We ran HSE06+D3(BJ) on a 2D slab of TaMo$_4$Se$_{10}$ (space group #1) (1-layer) (remark: doubtful: it includes the strain energy of another functional's geometry) and found that its E$_f$ is -0.60 eV per atom.